DFT results

HSE06 gives Mg6In2N (P4/mmm) a volume of 19.3 Å³/atom.

r2SCAN predicts that Ni2Ge (dinickel germanide) (No. 194) ((11-20) biaxial strain, ε = +1%) has a volume of 11.6 Å³/atom.